Simulation summary

amorphous In-Ga-Zn oxide (In:Ga:Zn = 4:2:3), Ga atom (bonded to 4 O; 3.15 Å from the defect) at an O vacancy holding one H (charge -1; as H on metal; the missing O was bonded to 2 In and 1 Ga; nearest metals In at 1.9 Å, In at 2.1 Å, Ga at 2.9 Å, In at 3.1 Å and Ga at 3.2 Å) by LAK on r2SCAN geometries (remark: such values missed their lab check; a learned potential made the glass; it may ionize in a larger cell; metals trap two of the electrons, and in HSE06 such forms are almost never as stable as charge +1; includes a lasting rearrangement of the glass; the sign means little, as η is near 1) → NQCC C_Q for Ga-71 -16.6 MHz
near-surface H migration away from the bulk at stepped Ru(10-15), 1.0 H/nm², subsurface (≤ 2.15 Å deep) → surface, most stable site of each, w/o tunneling by BEEF-vdW + harmonic transition-state theory on rescaled rev-vdW-DF2 geometries and vibrations → decadic logarithm of the 200 °C rate coefficient in s⁻¹ 9.7, decadic logarithm of the 300 °C rate coefficient in s⁻¹ 10.3, decadic logarithm of the 400 °C rate coefficient in s⁻¹ 10.7
(102)[010] symmetric tilt grain boundary in θ-CuAl2 by RPBE (remark: not checked against measurements) → work of separation 1.84 J m-2
wurtzite GaN containing 12.5 at.% boron relative to total cations, fully relaxed, single Ga42B6N48 SQS, single domain by r²SCAN (remark: the same calculation in r2SCAN+rVV10 missed its lab check; functionals disagree widely) → d33 piezoelectric coefficient 0.4 pm/V, d33,f piezo coefficient of a clamped thin film (c-axis direction) 0.10 pm/V
dissociation of adsorbed CH2NCH into adsorbed CH2N and CH on the Si-terminated (112) surface of tetragonal WSi2 by RPBE//rev-vdW-DF2 (remark: not checked against measurements; the surface itself rearranges) → ΔE_rxn (species adsorbed separately) -0.52 eV
ZB GaAs, Cr dopant on a Ga site (CrGa), spin magnetic moments of 2 and 3 μB in charge states +1 and 0, respectively by HISS (remark: may be a broken-symmetry spin state; such values missed their lab check) → E_rel (q = +1, from the q = 0 geometry) 0.13 eV, S (q = +1, from the q = 0 geometry) 9.8, 1D effective phonon energy ħΩ, charge +1, +1/0 CCD 12 meV, E_rel (q = 0, from the q = +1 geometry) 0.15 eV, S (q = 0, from the q = +1 geometry) 10, 1D effective phonon energy ħΩ, charge 0, +1/0 CCD 13 meV
silanol-terminated SiO2 (α-cristobalite, (101) face) with 4.9 single ≡Si–OH sites per nm², surface O atom (bonded to Si, and to Hf of the adsorbate; 0.3 Å below the adsorbate-free surface's top heavy atom) beside the adsorbed product of the step O-Hf(OMe)3* → O-HfH(OMe)2* + H2C=O (earlier: Hf(OMe)4 monomer binds at O-H and loses OMe as MeOH), adsorbed at a surface density of 0.61 × 10¹⁴ per cm² by HSE06 ΔSCF on r2SCAN+rVV10 geometries (remark: its lab check passed, but had no case like this; the product may have lower forms) → O 1s BE (vs. E_vac of the adsorbate-free surface, one-point calibration to experiment) 537.14 eV, binding energy offset of the oxygen 1s photoemission peak from the substrate's own peak -0.81 eV
zinc-blende GaP [F-43m], vacancy–vacancy complex (VGa–VP), lowest-energy configuration for each charge state by DD-r2SCAN (remark: not checked against measurements) → relaxation volume of the defect with charge 0 1.2 Å3, slope of the defect formation energy versus biaxial strain in the (001) plane (tensile positive) for charge state 0 -8 meV/%, lowest slope of formation energy vs. tensile strain among defect orientations, uniaxial stress along [110], charge 0 -21 meV/%, strain derivative of the defect formation energy for uniaxial stress along [110] (tensile strain positive), charge state 0, maximum over defect orientations 14 meV/%
Mo(110), with half a layer of O in threefold hollows (2×1), C atom (bonded to 3 H and C) of intact adsorbed BuNH2, coverage 0.89 per nm² by PBEsol ΔSCF on r2SCAN+rVV10 geometries (remark: not checked against measurements; the hole is probably overscreened in this small cell) → core-level C 1s binding-energy shift (relative to C bonded to 3 H and C in gaseous BuNH2, after adding the adsorbate-free surface's work function) -0.74 eV
bilayer of a-Al2O3 on top of a-InGaZnO4, Al atom (bonded to 3 O at 1.72 to 1.77 Å and 1 N at 1.87 Å; bonded to the added N; 0.5 Å into the amorphous Al2O3 from the interface) at an O vacancy with added NH (charge +2; 1.4 Å into the amorphous InGaZnO4 from the interface) in a stack by HSE06 ΔSCF (remark: atoms' shifts narrowly missed their lab check; one small model of the interface; includes a wider rearrangement of the stack; the passivant doesn't stay bonded at the defect; the frozen core made Al's shifts 12% off in test molecules) → EB(Al 2p, with defect) − EB(Al 2p, same atom without defect) 0.60 eV
gas-phase reaction RuCpH(CO)2 → RuCp(CO)2 + H by CCSD(T)//PBE0-D3(BJ) (remark: not checked against measurements) → DH_298 (bond dissociation enthalpy) 321.3 kJ/mol
P42/nmc tetragonal ZrO2, Mn on 3.12% of cation sites, compensating O vacancies on 1.56% of O sites, zero pressure, one Zr31MnO63 SQS by HSE (remark: not checked against measurements) → smallest pseudocubic lattice constant 5.078 Å, middle pseudocubic lattice parameter 5.078 Å, longest pseudocubic lattice constant 5.189 Å
aqueous scission of the germanium–oxygen bond in GeCl2(OH)-OGeH3 (a molecular model for GeO2) by HF in the presence of H3O⁺, associative mechanism, 3 additional explicit waters, preformed etchant complex at 1 mol/L by ωB97M-V/SMD//B3LYP-D4 (remark: this method missed its lab check) → gas-phase electronic term ΔE‡_gas of the Gibbs energy of activation at 25 °C -18.2 kJ/mol, implicit-solvent correction to the activation free energy at 25 °C -13.8 kJ/mol, vibrational zero-point term in the activation Gibbs energy at T = 25 °C 13.3 kJ/mol, thermal enthalpy part of the Gibbs energy barrier at 25 °C -1.8 kJ/mol, −TΔS‡ at 25 °C 60.4 kJ/mol
tetragonal (P42/nmc) HfO2 with Sc on 6.25% of the cation sites, compensating vacancies on 1.56% of the O sites and uncompensated vacancies on 1.56% of the O sites, stress-free, one quasi-random Hf30Sc2O62 cell by GGA-PBEsol (remark: not checked against measurements; the tetragonal cell is distorted, and is tetragonal only on average) → direction-averaged optical permittivity 5.31
the fcc Ir(111) / 4 atomic planes of fcc Al(111) / fcc Ir(111) junction, listed from the bottom up, strained by up to 2.5%, close-packed rows parallel, the two leads twinned by r²SCAN (remark: this method missed its lab check; an idealized interface; a layer is distorted or partly rebuilt) → work of adhesion between the Al and the upper Ir 5.15 J m-2
Se solute at the Σ5(210)[001] STGB in fcc Cu, one solute per 0.86 nm² of boundary area by r²SCAN (remark: only its sign was checked against measurements) → solute-induced change in the work of separation per solute atom in the Rice-Wang model, solute staying where cleavage leaves it (negative = embrittling) -1.62 eV, work of separation with solute minus that without, per area (solute not moved to another surface site after cleavage) -0.30 J m-2